Relaxed structures from a DFT study of these cases:
- tetrakis(dimethylamido)hafnium adsorbed on a full inhibitor layer of ethanol (bound by EtOH → C2H5O* + H*; 5.1 per nm²) on bare C54-TiSi2(001)
- the reaction [C2H5O]* + Hf(NMe2)4 → NMe2* + [C2H5O]Hf(NMe2)3 (Hf(NMe2)4 = tetrakis(dimethylamido)hafnium) at a full inhibitor layer of ethanol (bound by EtOH → C2H5O* + H*; 5.1 per nm²) on bare C54-TiSi2(001)
- the reaction Hf(NMe2)4 → Hf(NMe2)3* + NMe2* (Hf(NMe2)4 = tetrakis(dimethylamido)hafnium) at a full inhibitor layer of ethanol (bound by EtOH → C2H5O* + H*; 5.1 per nm²) on bare C54-TiSi2(001)
- tetrakis(dimethylamido)hafnium adsorbed on a full inhibitor layer of ethanol (bound by EtOH → C2H5O* + H*; 5.1 per nm²), less one molecule per cell, on bare C54-TiSi2(001)
- the reaction Hf(NMe2)4 → Hf(NMe2)3* + NMe2* (Hf(NMe2)4 = tetrakis(dimethylamido)hafnium) at a full inhibitor layer of ethanol (bound by EtOH → C2H5O* + H*; 5.1 per nm²), less one molecule per cell, on bare C54-TiSi2(001)
- the reaction Hf(NMe2)4 → C8H23HfN4* + H* (by C-H scission; Hf(NMe2)4 = tetrakis(dimethylamido)hafnium) at a full inhibitor layer of ethanol (bound by EtOH → C2H5O* + H*; 5.1 per nm²), less one molecule per cell, on bare C54-TiSi2(001)
- the reaction [C2H5O]* + Hf(NMe2)4 → NMe2* + [C2H5O]Hf(NMe2)3 (Hf(NMe2)4 = tetrakis(dimethylamido)hafnium) at a full inhibitor layer of ethanol (bound by EtOH → C2H5O* + H*; 5.1 per nm²), less one molecule per cell, on bare C54-TiSi2(001)

They can include metastable forms and reference structures, such as a clean host or a free molecule. Learned potentials proposed many of the starting structures, and made any amorphous part.

A slab (C16H48O8Si64Ti32), relaxed in r2SCAN+rVV10 with the first 48 atoms held:
168
Lattice="12.5473 0 0 -1.763 12.492 0 0 0 25" pbc="T T F"
Si 4.962 0.254 6
Ti 2.242 0.781 6
Si 12.07 1.307 6
Si 9.447 1.816 6
Ti 6.727 2.342 6
Si 4.008 2.869 6
Si 1.384 3.377 6
Ti 11.212 3.904 6
Si 8.493 4.43 6
Si 5.869 4.939 6
Ti 3.15 5.465 6
Si 0.43 5.992 6
Si 10.354 6.5 6
Ti 7.634 7.027 6
Si 4.915 7.553 6
Si 2.292 8.062 6
Ti -0.428 8.588 6
Si 9.4 9.115 6
Si 6.776 9.623 6
Ti 4.057 10.15 6
Si 1.338 10.676 6
Si -1.286 11.184 6
Ti 8.542 11.711 6
Si 5.822 12.238 6
Ti 0 0 8.127
Si 9.828 0.527 8.127
Si 7.204 1.035 8.127
Ti 4.485 1.562 8.127
Si 1.765 2.088 8.127
Si 11.689 2.596 8.127
Ti 8.97 3.123 8.127
Si 6.25 3.65 8.127
Si 3.627 4.158 8.127
Ti 0.907 4.684 8.127
Si 10.735 5.211 8.127
Si 8.112 5.719 8.127
Ti 5.392 6.246 8.127
Si 2.673 6.773 8.127
Si 0.049 7.281 8.127
Ti 9.877 7.808 8.127
Si 7.158 8.334 8.127
Si 4.534 8.842 8.127
Ti 1.815 9.369 8.127
Si -0.905 9.896 8.127
Si 9.019 10.404 8.127
Ti 6.299 10.931 8.127
Si 3.58 11.457 8.127
Si 0.956 11.965 8.127
Ti 3.593 7.833 10.194
Si 0.893 8.322 10.247
Si 7.221 11.979 10.243
Si 3.602 0.486 10.274
Si 0.936 1.043 10.283
Ti 10.771 1.565 10.309
Si 8.015 2.047 10.265
Si 5.396 2.587 10.283
Ti 2.706 3.135 10.307
Si 0.003 3.635 10.261
Si 9.945 4.156 10.278
Ti 7.197 4.637 10.341
Si 4.461 5.237 10.312
Si 1.817 5.761 10.263
Ti -0.885 6.266 10.339
Si 8.922 6.731 10.258
Si 6.284 7.273 10.295
Si 10.795 8.869 10.294
Ti 8.088 9.34 10.281
Si 5.394 9.872 10.257
Si 2.728 10.405 10.283
Ti 0.021 10.953 10.349
Si 9.85 11.452 10.262
Ti 4.526 12.479 10.254
Si 11.353 0.185 12.314
Si 3.041 1.674 12.304
Si -0.405 4.787 12.307
Si 3.846 6.604 12.279
Si 8.646 7.933 12.338
Si 3.078 9.144 12.311
Si 0.417 9.447 12.3
Si 7.62 10.789 12.277
Si 5.029 11.076 12.29
Si 5.975 1.358 12.352
Si 2.231 4.527 12.396
Si 6.858 6.019 12.388
Si 10.275 2.875 12.491
Si 7.723 3.241 12.5
Ti 4.809 3.869 12.458
Si 11.18 7.609 12.548
Ti 8.558 0.7 12.601
Ti 0.483 2.346 12.611
Ti 9.461 5.442 12.577
Ti 1.342 7.008 12.63
Ti 5.806 8.59 12.589
Ti 10.23 10.108 12.612
Ti 2.402 11.687 12.62
Si -0.446 12.273 12.585
H 3.997 2.43 13.394
H 5.301 0.621 13.537
H 4.648 7.188 13.455
H 3.271 4.164 13.602
O 5.948 5.235 13.68
H 10.509 2.526 13.947
H 7.61 3.496 13.979
H 11.329 7.259 14.004
H -0.325 11.931 14.036
O 8.476 0.776 14.405
O 0.577 2.389 14.409
O 9.492 5.344 14.371
O 1.324 6.843 14.441
O 6.114 8.801 14.385
O 10.329 10.072 14.416
O 2.194 11.38 14.392
C 6.065 5.561 15.083
H 6.361 6.611 15.154
H 1.282 9.734 15.18
H 7.61 9.958 15.172
H 5.979 10.61 15.309
H 3.968 5.939 15.429
H 3.721 9.436 15.443
C 6.564 9.685 15.377
H 6.873 4.934 15.477
H 1.535 5.124 15.524
H -0.095 5.804 15.469
C 0.97 6.068 15.549
C 1.905 10.584 15.499
H 11.855 0.416 15.616
H -1.051 8.875 15.575
C 10.964 9.836 15.637
C 8.422 1.397 15.65
H 7.465 1.933 15.743
H 9.221 2.152 15.689
H 4.467 4.259 15.719
C 9.673 5.005 15.705
C 0.251 2.345 15.761
H 10.638 4.492 15.816
C 4.77 5.306 15.813
H -0.829 10.616 15.786
H 11.875 2.922 15.912
H 8.895 4.287 15.999
C 3.175 10.072 16.143
H 0.986 0.362 16.17
C 0.051 0.921 16.239
H 1.321 11.18 16.215
H 1.046 2.838 16.338
H 10.415 6.932 16.315
H 3.82 10.905 16.432
H 8.665 6.744 16.461
C 9.622 6.235 16.589
H 9.232 9.059 16.66
H 7.743 12.328 16.66
C 8.588 0.411 16.789
C 1.23 6.81 16.845
C 6.436 9.073 16.758
C 9.988 9.83 16.795
H 5.987 12.207 16.834
H 4.909 5.529 16.874
H 2.289 7.06 16.937
H 0.655 7.738 16.876
H 7.06 8.182 16.85
H 9.488 10.796 16.88
H 5.403 8.789 16.96
H 2.938 9.488 17.036
H 12.257 0.913 17.277
H 6.757 9.787 17.521
H 9.738 5.962 17.64
H 8.642 0.947 17.74
H 0.94 6.194 17.699
H 10.52 9.633 17.729

A slab (C16H49NO7Si64Ti32), relaxed in r2SCAN+rVV10 with the first 48 atoms held:
169
Lattice="12.5473 0 0 -1.763 12.492 0 0 0 30" pbc="T T F"
Si 4.962 0.254 6
Ti 2.242 0.781 6
Si 12.07 1.307 6
Si 9.447 1.816 6
Ti 6.727 2.342 6
Si 4.008 2.869 6
Si 1.384 3.377 6
Ti 11.212 3.904 6
Si 8.493 4.43 6
Si 5.869 4.939 6
Ti 3.15 5.465 6
Si 0.43 5.992 6
Si 10.354 6.5 6
Ti 7.634 7.027 6
Si 4.915 7.553 6
Si 2.292 8.062 6
Ti -0.428 8.588 6
Si 9.4 9.115 6
Si 6.776 9.623 6
Ti 4.057 10.15 6
Si 1.338 10.676 6
Si -1.286 11.184 6
Ti 8.542 11.711 6
Si 5.822 12.238 6
Ti 0 0 8.127
Si 9.828 0.527 8.127
Si 7.204 1.035 8.127
Ti 4.485 1.562 8.127
Si 1.765 2.088 8.127
Si 11.689 2.596 8.127
Ti 8.97 3.123 8.127
Si 6.25 3.65 8.127
Si 3.627 4.158 8.127
Ti 0.907 4.684 8.127
Si 10.735 5.211 8.127
Si 8.112 5.719 8.127
Ti 5.392 6.246 8.127
Si 2.673 6.773 8.127
Si 0.049 7.281 8.127
Ti 9.877 7.808 8.127
Si 7.158 8.334 8.127
Si 4.534 8.842 8.127
Ti 1.815 9.369 8.127
Si -0.905 9.896 8.127
Si 9.019 10.404 8.127
Ti 6.299 10.931 8.127
Si 3.58 11.457 8.127
Si 0.956 11.965 8.127
Ti 10.784 1.538 10.246
Si 4.466 5.224 10.247
Si 0.918 8.303 10.229
Ti 8.114 9.328 10.248
Si 9.864 11.422 10.241
Ti 6.315 0.009 10.26
Si 0.949 1.038 10.257
Si 8.095 2.03 10.264
Si 5.4 2.577 10.329
Si -0.035 3.644 10.258
Si 9.88 4.179 10.268
Ti 7.187 4.675 10.255
Si 1.84 5.715 10.302
Si 8.943 6.739 10.26
Si 6.304 7.295 10.291
Ti 3.583 7.813 10.278
Si 10.802 8.841 10.29
Si 5.393 9.887 10.312
Si 2.667 10.519 10.301
Ti -0.008 10.94 10.283
Si 7.232 11.963 10.283
Si 3.611 0.431 10.425
Ti 2.708 3.128 10.356
Ti 11.66 6.239 10.352
Si 11.403 0.134 12.279
Si 10.39 2.911 12.29
Si 7.579 3.294 12.313
Si -0.234 4.838 12.339
Si 6.728 6.082 12.305
Si 8.684 7.933 12.32
Si 3.013 9.28 12.3
Si 0.449 9.441 12.257
Si 7.635 10.687 12.269
Si 6.063 1.347 12.403
Si 2.932 1.688 12.401
Si 4.104 6.485 12.387
Si 4.894 11.149 12.36
Ti 5.038 4.013 12.549
Si -0.333 12.262 12.512
Ti 8.695 0.714 12.598
Ti 0.395 2.282 12.594
Si 2.319 4.482 12.568
Ti 9.343 5.371 12.631
Ti 1.422 7.039 12.589
Si 11.23 7.598 12.554
Ti 5.791 8.619 12.581
Ti 10.302 10.106 12.59
H 9.66 2.137 13.463
H 8.153 4.001 13.559
H 4.56 7.413 13.599
H 3.563 1.848 13.75
H 5.535 1.023 13.765
H -0.074 11.829 13.939
H 2.4 4.124 14.028
H 11.379 7.276 14.009
O 5.219 3.873 14.33
O 0.417 2.148 14.406
O 9.714 5.347 14.433
O 1.436 6.952 14.395
O 10.475 10.051 14.4
Ti 6.152 10.947 14.447
O 6.316 8.997 14.537
O 8.729 0.241 14.597
H 10.454 1.173 15.22
H 5.865 6.346 15.164
H -0.354 9.287 15.199
H 10.787 3.874 15.348
H 7.842 7.858 15.296
H 9.027 3.695 15.431
H 3.894 9.174 15.357
C 9.847 4.431 15.484
C -1.305 9.734 15.527
H 2.684 10.457 15.458
H 0.276 0.51 15.614
H 1.842 1.323 15.606
C 0.757 1.499 15.596
H 1.337 5.318 15.608
H -0.07 6.396 15.637
C 1.03 6.374 15.599
C 6.853 8.215 15.608
C 9.602 0.642 15.655
H 5.757 2.475 15.694
C 5.487 3.537 15.653
N 4.683 11.097 15.695
H 8.822 11.225 15.751
H 10.238 7.872 15.887
C 3.643 10.103 15.868
H 5.112 0.223 15.955
H 6.357 4.112 16
C 5.969 7.052 15.991
H -1.059 10.666 16.057
H 6.825 0.611 16.186
H 3.427 3.218 16.191
H 9.061 1.343 16.304
H 4.977 7.39 16.29
C 4.306 12.334 16.344
C 10.507 8.774 16.441
C 8.306 11.917 16.426
C 4.279 3.808 16.532
H 4.003 4.863 16.483
H 6.992 8.884 16.468
C 0.346 2.314 16.808
H 11.809 2.44 16.847
H 0.801 3.306 16.775
C 9.83 5.116 16.836
H 6.421 6.524 16.835
C 1.615 7.114 16.785
H 2.706 7.082 16.756
H 1.305 8.162 16.775
H 9.594 9.225 16.835
H 10.684 5.784 16.95
H 3.485 9.885 16.936
H 7.462 11.408 16.908
H 8.917 5.704 16.954
H 9.01 12.2 17.212
H 11.143 8.49 17.283
H 4.182 12.182 17.427
H 4.496 3.548 17.571
H 9.867 4.371 17.635
H 0.67 1.815 17.725
H 1.28 6.66 17.721

A slab (C22H66HfN4O7Si64Ti32), relaxed in r2SCAN+rVV10 with the first 48 atoms held:
196
Lattice="12.5473 0 0 -1.763 12.492 0 0 0 30" pbc="T T F"
Si 4.962 0.254 6
Ti 2.242 0.781 6
Si 12.07 1.307 6
Si 9.447 1.816 6
Ti 6.727 2.342 6
Si 4.008 2.869 6
Si 1.384 3.377 6
Ti 11.212 3.904 6
Si 8.493 4.43 6
Si 5.869 4.939 6
Ti 3.15 5.465 6
Si 0.43 5.992 6
Si 10.354 6.5 6
Ti 7.634 7.027 6
Si 4.915 7.553 6
Si 2.292 8.062 6
Ti -0.428 8.588 6
Si 9.4 9.115 6
Si 6.776 9.623 6
Ti 4.057 10.15 6
Si 1.338 10.676 6
Si -1.286 11.184 6
Ti 8.542 11.711 6
Si 5.822 12.238 6
Ti 0 0 8.127
Si 9.828 0.527 8.127
Si 7.204 1.035 8.127
Ti 4.485 1.562 8.127
Si 1.765 2.088 8.127
Si 11.689 2.596 8.127
Ti 8.97 3.123 8.127
Si 6.25 3.65 8.127
Si 3.627 4.158 8.127
Ti 0.907 4.684 8.127
Si 10.735 5.211 8.127
Si 8.112 5.719 8.127
Ti 5.392 6.246 8.127
Si 2.673 6.773 8.127
Si 0.049 7.281 8.127
Ti 9.877 7.808 8.127
Si 7.158 8.334 8.127
Si 4.534 8.842 8.127
Ti 1.815 9.369 8.127
Si -0.905 9.896 8.127
Si 9.019 10.404 8.127
Ti 6.299 10.931 8.127
Si 3.58 11.457 8.127
Si 0.956 11.965 8.127
Si -0.047 3.698 10.242
Ti 4.526 12.488 10.244
Si 3.603 0.515 10.313
Si 0.939 1.037 10.263
Ti 10.774 1.561 10.294
Si 8.038 2.05 10.293
Si 5.391 2.605 10.315
Ti 2.679 3.128 10.273
Si 9.907 4.158 10.27
Si 4.48 5.174 10.283
Si 1.825 5.72 10.272
Ti 11.642 6.292 10.291
Si 8.94 6.743 10.267
Si 6.296 7.28 10.267
Ti 3.608 7.798 10.282
Si 0.911 8.298 10.254
Si 10.809 8.872 10.278
Ti 8.107 9.35 10.254
Si 5.409 9.875 10.281
Si 2.729 10.426 10.272
Si 9.843 11.437 10.261
Si 7.23 11.968 10.261
Ti 7.199 4.632 10.377
Ti 0.027 10.956 10.362
Si 11.347 0.175 12.314
Si 6.012 1.349 12.348
Si 2.925 1.725 12.35
Si -0.417 4.924 12.272
Si 6.727 6.144 12.332
Si 4.14 6.399 12.329
Si 8.646 7.974 12.322
Si 3.093 9.21 12.317
Si 0.445 9.426 12.304
Si 7.602 10.74 12.304
Si 5.026 11.117 12.307
Ti 0.363 2.362 12.39
Si 10.309 2.898 12.426
Si 2.131 4.39 12.402
Si 11.202 7.599 12.538
Ti 8.598 0.716 12.631
Si 7.734 3.247 12.59
Ti 4.827 3.901 12.638
Ti 9.431 5.44 12.588
Ti 1.442 6.99 12.628
Ti 5.846 8.603 12.606
Ti 10.268 10.106 12.599
Ti 2.379 11.683 12.636
Si -0.457 12.32 12.614
H 5.228 0.684 13.503
H 3.733 2.361 13.497
H 11.368 2.452 13.621
H 1.589 3.343 13.554
H 7.556 3.55 14.047
H 11.289 7.238 13.991
H -0.341 11.938 14.057
O 8.588 0.81 14.426
O 5.043 4.125 14.416
O 9.35 5.421 14.378
O 1.38 7.003 14.434
O 5.74 8.789 14.406
O 10.324 10.157 14.39
O 2.158 11.417 14.433
H 0.592 10.27 15.089
H 4.497 10.228 15.159
H -0.597 5.468 15.34
H 2.2 9.573 15.302
H 1.205 1.112 15.358
H 5.612 5.831 15.371
C 1.632 10.513 15.364
H 6.35 1.984 15.451
H 1.347 2.873 15.478
H 3.129 5.567 15.531
H 7.795 7.275 15.52
C 5.243 9.5 15.509
H 8.316 11.428 15.528
C 5.151 4.857 15.599
C 8.389 1.312 15.717
C 8.959 5.468 15.714
C 0.793 7.073 15.702
H 0.042 7.877 15.694
C 10.248 10.51 15.735
H 8.799 2.332 15.763
H 8.089 4.808 15.845
H 10.807 11.447 15.888
H 6.501 0.304 15.989
C 1.447 1.937 16.048
H 9.488 7.538 15.962
H 3.84 7.961 16.031
H 8.268 9.727 16.013
H 6.063 10.069 15.963
C 6.92 1.308 16.093
C 0.143 5.758 16.091
C 8.623 6.89 16.121
H 11.441 1.204 16.185
H 0.885 4.962 16.173
C 3.789 5.053 16.234
C 8.799 10.671 16.15
H 2.506 1.835 16.313
H 11.542 2.963 16.286
H 5.825 4.321 16.283
H 9.772 5.067 16.336
H 10.743 9.733 16.336
H 8.963 0.695 16.42
H 1.565 7.351 16.432
H 3.34 4.093 16.497
C 4.624 8.55 16.514
C 11.749 2.033 16.843
C 1.674 11.07 16.771
H 5.374 7.862 16.91
H 1.013 11.935 16.867
H 2.69 11.374 17.035
H 6.803 1.63 17.131
H 3.872 5.656 17.141
H -0.363 5.86 17.055
N 0.596 1.927 17.214
H 8.34 6.932 17.176
H 8.724 10.969 17.199
H 4.184 9.104 17.347
H 1.344 10.31 17.485
H 11.107 2.021 17.729
H 4.73 2.728 17.834
H 3.959 1.158 18.095
C 4.284 2.075 18.6
H -0.803 10.619 18.649
H 10.51 11.886 18.594
Hf 1.337 1.864 19.115
H 0.454 4.455 19.06
C -1.283 11.42 19.234
H 5.087 1.789 19.298
N 3.18 2.714 19.286
H 4.052 4.641 19.343
H 11.306 4.38 19.552
N -0.324 12.405 19.688
C -0.212 4.19 19.894
C 3.604 3.89 20.011
H 1.262 11.029 19.959
H 10.742 10.94 20.076
N -0.014 2.808 20.288
H 2.758 4.355 20.52
C 0.713 11.812 20.505
H 0.002 4.89 20.715
H 3.197 0.078 20.82
H 4.36 3.645 20.772
H 10.606 2.517 21.104
C 11.669 2.406 21.37
H 0.299 11.345 21.412
H 11.847 1.361 21.625
H 11.839 3.011 22.273

A slab (C22H66HfN4O7Si64Ti32), relaxed in r2SCAN+rVV10 with the first 48 atoms held:
196
Lattice="12.5473 0 0 -1.763 12.492 0 0 0 30" pbc="T T F"
Si 4.962 0.254 6
Ti 2.242 0.781 6
Si 12.07 1.307 6
Si 9.447 1.816 6
Ti 6.727 2.342 6
Si 4.008 2.869 6
Si 1.384 3.377 6
Ti 11.212 3.904 6
Si 8.493 4.43 6
Si 5.869 4.939 6
Ti 3.15 5.465 6
Si 0.43 5.992 6
Si 10.354 6.5 6
Ti 7.634 7.027 6
Si 4.915 7.553 6
Si 2.292 8.062 6
Ti -0.428 8.588 6
Si 9.4 9.115 6
Si 6.776 9.623 6
Ti 4.057 10.15 6
Si 1.338 10.676 6
Si -1.286 11.184 6
Ti 8.542 11.711 6
Si 5.822 12.238 6
Ti 0 0 8.127
Si 9.828 0.527 8.127
Si 7.204 1.035 8.127
Ti 4.485 1.562 8.127
Si 1.765 2.088 8.127
Si 11.689 2.596 8.127
Ti 8.97 3.123 8.127
Si 6.25 3.65 8.127
Si 3.627 4.158 8.127
Ti 0.907 4.684 8.127
Si 10.735 5.211 8.127
Si 8.112 5.719 8.127
Ti 5.392 6.246 8.127
Si 2.673 6.773 8.127
Si 0.049 7.281 8.127
Ti 9.877 7.808 8.127
Si 7.158 8.334 8.127
Si 4.534 8.842 8.127
Ti 1.815 9.369 8.127
Si -0.905 9.896 8.127
Si 9.019 10.404 8.127
Ti 6.299 10.931 8.127
Si 3.58 11.457 8.127
Si 0.956 11.965 8.127
Si -0.05 3.699 10.241
Ti 4.524 12.49 10.244
Si 3.6 0.515 10.31
Si 0.937 1.034 10.264
Ti 10.771 1.559 10.295
Si 8.036 2.054 10.294
Si 5.388 2.604 10.323
Ti 2.675 3.128 10.274
Si 9.907 4.162 10.269
Si 4.482 5.167 10.281
Si 1.827 5.717 10.273
Ti 11.643 6.294 10.291
Si 8.941 6.743 10.267
Si 6.298 7.275 10.268
Ti 3.608 7.798 10.285
Si 0.909 8.304 10.254
Si 10.81 8.872 10.281
Ti 8.106 9.349 10.254
Si 5.41 9.876 10.281
Si 2.727 10.432 10.268
Si 9.844 11.433 10.259
Si 7.23 11.966 10.263
Ti 7.199 4.632 10.376
Ti 0.025 10.958 10.364
Si 11.353 0.168 12.309
Si 2.921 1.718 12.343
Si -0.413 4.928 12.271
Si 6.729 6.139 12.335
Si 4.143 6.388 12.323
Si 8.648 7.971 12.323
Si 3.092 9.219 12.31
Si 0.45 9.434 12.306
Si 7.608 10.738 12.308
Si 5.031 11.123 12.307
Si 6.022 1.346 12.359
Ti 0.356 2.361 12.389
Si 10.304 2.904 12.42
Si 2.119 4.383 12.413
Si 11.215 7.6 12.543
Ti 8.606 0.721 12.625
Si 7.729 3.254 12.591
Ti 4.817 3.901 12.649
Ti 9.436 5.442 12.588
Ti 1.452 6.996 12.614
Ti 5.842 8.603 12.599
Ti 10.268 10.102 12.606
Ti 2.382 11.684 12.635
Si -0.459 12.319 12.631
H 5.246 0.689 13.522
H 3.754 2.357 13.472
H 11.355 2.457 13.616
H 1.564 3.325 13.574
H 7.553 3.562 14.049
H 11.319 7.235 13.997
H -0.336 11.956 14.08
O 8.676 0.836 14.42
O 5.025 4.116 14.434
O 9.376 5.429 14.377
O 1.434 7.02 14.417
O 5.728 8.796 14.4
O 10.356 10.133 14.397
O 2.186 11.405 14.427
H 0.708 10.236 15.223
H 4.579 10.308 15.16
H 2.397 1.067 15.305
H -0.421 5.366 15.344
H 5.89 5.774 15.251
H 2.335 9.551 15.26
C 1.768 10.485 15.396
H 2.38 2.827 15.485
H 7.859 7.31 15.534
C 5.406 9.651 15.467
H 6.509 1.916 15.598
H 8.949 2.477 15.599
C 5.35 4.866 15.566
H -0.06 1.02 15.67
C 8.613 1.434 15.683
C 9.082 5.541 15.734
H 3.424 5.803 15.701
C 0.887 7.035 15.701
H 0.091 7.794 15.733
H 6.267 10.299 15.672
H 8.543 11.517 15.669
H 9.574 7.631 15.826
C 10.392 10.432 15.756
H -0.086 2.771 15.879
H -1.496 11.299 15.91
C 2.442 1.881 16.043
H 8.242 4.87 15.965
H 1.121 4.922 16.096
C 0.331 5.676 16.075
C 8.74 6.976 16.089
C 7.203 1.368 16.241
H 6.033 4.274 16.192
H 8.371 9.826 16.164
H 6.866 0.331 16.302
C 4.108 5.248 16.348
H 9.948 5.195 16.314
H 10.838 9.585 16.299
C 8.992 10.718 16.264
H 9.313 0.915 16.351
C 0.079 1.822 16.414
H 1.665 7.344 16.414
H 3.433 1.842 16.505
H 4.143 8.239 16.486
H 3.594 4.361 16.726
C 5.021 8.854 16.696
C 1.958 11.026 16.798
H 2.986 11.372 16.934
N 1.388 1.769 17.029
H 5.837 8.195 17
H 1.279 11.858 16.996
H -0.139 5.718 17.061
H 11.835 1.723 17.165
H 7.176 1.805 17.243
H 4.379 5.88 17.196
H 8.54 7.07 17.159
H 9.008 11.018 17.314
H 4.786 9.523 17.527
H 1.759 10.24 17.531
H 5.152 2.815 18.234
H 4.504 1.185 18.47
H -1.621 11.817 18.494
H -0.429 10.514 18.556
H 0.696 4.247 18.816
H 11.497 3.989 18.868
Hf 1.741 1.707 19.039
C 4.686 2.144 18.973
C -0.901 11.314 19.148
N 3.458 2.693 19.508
C -0.125 3.9 19.459
H 4.12 4.702 19.557
N 0.065 12.26 19.662
H 5.428 1.953 19.764
N 0.111 2.54 19.899
H -1.47 10.832 19.958
H 1.606 10.845 19.989
H 10.628 2.037 20.199
C 3.678 3.935 20.212
H -0.198 4.602 20.303
C 1.043 11.63 20.519
H 2.736 4.327 20.602
C 11.594 2.03 20.728
H 1.76 12.366 20.889
H 11.808 1.004 21.029
H 4.362 3.802 21.063
H 0.571 11.154 21.392
H 11.464 2.631 21.64

A slab (C14H42O7Si64Ti32), relaxed in r2SCAN+rVV10 with the first 48 atoms held:
159
Lattice="12.5473 0 0 -1.763 12.492 0 0 0 25" pbc="T T F"
Si 4.962 0.254 6
Ti 2.242 0.781 6
Si 12.07 1.307 6
Si 9.447 1.816 6
Ti 6.727 2.342 6
Si 4.008 2.869 6
Si 1.384 3.377 6
Ti 11.212 3.904 6
Si 8.493 4.43 6
Si 5.869 4.939 6
Ti 3.15 5.465 6
Si 0.43 5.992 6
Si 10.354 6.5 6
Ti 7.634 7.027 6
Si 4.915 7.553 6
Si 2.292 8.062 6
Ti -0.428 8.588 6
Si 9.4 9.115 6
Si 6.776 9.623 6
Ti 4.057 10.15 6
Si 1.338 10.676 6
Si -1.286 11.184 6
Ti 8.542 11.711 6
Si 5.822 12.238 6
Ti 0 0 8.127
Si 9.828 0.527 8.127
Si 7.204 1.035 8.127
Ti 4.485 1.562 8.127
Si 1.765 2.088 8.127
Si 11.689 2.596 8.127
Ti 8.97 3.123 8.127
Si 6.25 3.65 8.127
Si 3.627 4.158 8.127
Ti 0.907 4.684 8.127
Si 10.735 5.211 8.127
Si 8.112 5.719 8.127
Ti 5.392 6.246 8.127
Si 2.673 6.773 8.127
Si 0.049 7.281 8.127
Ti 9.877 7.808 8.127
Si 7.158 8.334 8.127
Si 4.534 8.842 8.127
Ti 1.815 9.369 8.127
Si -0.905 9.896 8.127
Si 9.019 10.404 8.127
Ti 6.299 10.931 8.127
Si 3.58 11.457 8.127
Si 0.956 11.965 8.127
Si -0.048 3.697 10.241
Ti 8.11 9.347 10.249
Ti 4.528 12.486 10.247
Si 3.603 0.516 10.308
Si 0.936 1.036 10.264
Ti 10.77 1.559 10.296
Si 8.036 2.051 10.288
Si 5.387 2.612 10.323
Ti 2.679 3.126 10.278
Si 9.907 4.155 10.266
Si 4.488 5.161 10.274
Si 1.827 5.715 10.278
Ti 11.644 6.291 10.297
Si 8.94 6.742 10.27
Si 6.293 7.28 10.269
Ti 3.61 7.798 10.29
Si 0.91 8.305 10.251
Si 10.811 8.872 10.283
Si 5.41 9.874 10.274
Si 2.728 10.429 10.269
Si 9.844 11.434 10.256
Si 7.235 11.957 10.261
Ti 7.201 4.629 10.374
Ti 0.027 10.961 10.375
Si 11.347 0.168 12.308
Si 6.022 1.351 12.346
Si 2.922 1.712 12.342
Si -0.414 4.918 12.276
Si 6.713 6.131 12.327
Si 4.136 6.37 12.318
Si 8.628 7.973 12.326
Si 3.075 9.222 12.317
Si 0.435 9.416 12.312
Si 7.59 10.717 12.306
Si 5.02 11.101 12.31
Ti 0.362 2.365 12.39
Si 10.313 2.906 12.43
Si 2.12 4.378 12.414
Ti 8.604 0.706 12.612
Si 7.737 3.237 12.585
Ti 9.428 5.444 12.573
Ti 1.456 6.989 12.609
Si 11.199 7.595 12.557
Ti 5.829 8.584 12.606
Ti 10.262 10.102 12.599
Ti 2.38 11.693 12.633
Ti 4.823 3.892 12.666
Si -0.471 12.333 12.651
H 5.251 0.694 13.512
H 3.761 2.363 13.464
H 11.376 2.442 13.629
H 1.588 3.295 13.601
H 7.517 3.528 14.037
H 11.307 7.234 14.014
H -0.371 11.992 14.106
O 8.576 0.744 14.4
O 9.3 5.537 14.361
O 1.416 6.863 14.41
O 5.608 8.573 14.399
O 10.277 10.077 14.388
O 2.157 11.455 14.424
O 4.901 4.064 14.478
H 3.909 7.808 15.241
H 0.545 10.426 15.151
H 0.021 5.736 15.383
H 2.122 9.682 15.423
C 1.592 10.643 15.416
H 3.158 3.672 15.478
H 8.372 6.967 15.471
C 4.816 8.357 15.535
H 7.88 9.795 15.537
C 8.985 6.063 15.613
C 0.941 6.3 15.599
H 4.582 12.364 15.571
C 8.201 0.961 15.728
C 4.227 3.823 15.684
H 8.463 11.454 15.709
H 4.7 1.722 15.767
H 7.74 1.954 15.798
C 10.017 9.972 15.752
H 4.498 9.333 15.929
H 7.319 4.741 15.96
H 1.685 5.585 15.975
H 9.919 6.371 16.107
H 10.164 8.928 16.061
C 8.604 10.429 16.056
H 5.95 11.394 16.136
H 5.895 6.616 16.174
H -0.039 8.107 16.23
C 5.478 12.377 16.196
H 9.107 0.973 16.349
H 4.318 4.719 16.315
H 10.75 10.587 16.295
C 4.792 2.61 16.397
C 8.242 5.046 16.459
H 5.846 2.761 16.635
H 8.859 4.157 16.612
C 0.666 7.376 16.632
C 5.583 7.578 16.583
C 1.653 11.313 16.773
H 1.119 12.265 16.75
H 1.586 7.898 16.902
H 6.472 8.126 16.901
H 8.405 10.387 17.13
H 2.687 11.507 17.064
H 6.941 0.07 17.231
H 4.249 2.429 17.328
H 7.99 5.472 17.433
H 0.239 6.936 17.536
H 4.955 7.399 17.459
H 1.193 10.674 17.53
